DFT results

We ran r2SCAN on Pd$_{5}$Bi$_{4}$ (space group #87) and found that its CIELAB lightness L* is 82, its a* value is 0.00, its b* is 3 and its CIELAB chroma is 3.

We ran r2SCAN on CaFeSi (space group #129) and found that its CIELAB lightness L* is 76, its a* value is 3, its b* is 4 and its CIELAB chroma is 5.

We ran r2SCAN on Sc5MgNi6 (space group Immm) and found that its CIELAB lightness L* is 67, its a* value is 8, its b* is 0.00 and its CIELAB chroma is 8.

When TaRu$_{5}$ (space group #65) is calculated with r2SCAN, the CIELAB lightness L* is 85, the a* value is 1, the b* is -1 and the CIELAB chroma is 2.

We ran r2SCAN on MgRh$_{2}$Pt (space group #74) and found that its CIELAB lightness L* is 88, its a* value is 1, its b* is 7 and its CIELAB chroma is 7.

We ran r2SCAN+rVV10 on CaLaY$_{2}$Sb$_{4}$ (space group #10) and found that its CIELAB lightness L* is 63, its a* value is -2, its b* is 3 and its CIELAB chroma is 3.

We ran r2SCAN on SrGaSn (space group #156) and found that its CIELAB lightness L* is 73, its a* value is 7, its b* is 5 and its CIELAB chroma is 8.

We ran r2SCAN on V$_{6}$CoAu (space group #200) and found that its CIELAB lightness L* is 85, its a* value is -1, its b* is 6 and its CIELAB chroma is 6.